First-principles data

r²SCAN predicts that Fe diffusing along the Σ7 (321) grain boundary with symmetric tilt about [-111] in face-centred cubic Al (remark: this method missed its lab check; metastable, as the host can rebuild around the defect) has an energy of the Fe_Al–v_Al pair above the most favourable Fe configuration there of 0.62 eV.